First-principles data

H transfer from adsorbed Si₂H₆ to the Mo/Si-terminated tetragonal MoSi₂(110) surface to give SiH₃SiH₂* and H* by rev-vdW-DF2 (remark: this method missed its lab check; an adsorbate has partly split; it probably has a faster way to split) -> activation barrier from the adsorbed reactant 0.83 eV
transformation of surface-bound MoO(NH₃)Cl₄ into surface-bound MoO(HCl)(NH₂)Cl₃ on the Mo/N-terminated (001) facet of β-phase Mo₂N by RPBE//rev-vdW-DF2 -> activation barrier from the adsorbed reactant 2.31 eV
elementary step RhI₃* → RhI₂* + I* on the Si-terminated (011) surface of MnP-type RhSi (axes b < a < c) by r2SCAN+rVV10//rev-vdW-DF2 (remark: the same calculation in rev-vdW-DF2 missed its lab check) -> activation barrier from the adsorbed reactant 0.20 eV, energy of the transition state relative to the gas-phase reactant -5.26 eV
dissociation of adsorbed AlH(CH₃)₂ into adsorbed Al(CH₃)₂ and H on the Al/Sc-terminated Al₃Sc(111) surface by RPBE//rev-vdW-DF2 -> activation barrier from the adsorbed reactant 0.00 eV, energy of the transition state relative to the gas-phase reactant -0.89 eV